Calculated properties

Formula	Symmetry	Method	Result
LiSc2NbO6	P21/c	HSE06 hybrid DFT	theoretical lowest direct bandgap 5.180 eV; hole conductivity effective mass (directional harmonic mean) 6.568 mₑ
Cs2KCoF6	Fm-3m	r2SCAN meta-GGA	volume per atom 18.1 Å3/atom